(100) Fe$_{6}$Mn surface (C2/m), 4.4 Å thin film | GGA-PBEsol | density of states within about 0.2 eV of the Fermi level 1.381 states/eV per atom | spin polarisation near the Fermi level -16.67 % | largest spin moment on one atom 2.897 μB